DFT results

- Co7Se8 [P3121]: r2SCAN C11 150 GPa, C12 63.9 GPa, C13 59.7 GPa, C33 136 GPa, C44 38.4 GPa, C14 -4.6 GPa